LaPd2Ge2 [I4/mmm], (100) surface, 4.3 Å film
functional: PBE
remark: doubtful: it includes the strain energy of another functional's geometry
surface energy γ: 1.13 J/m^2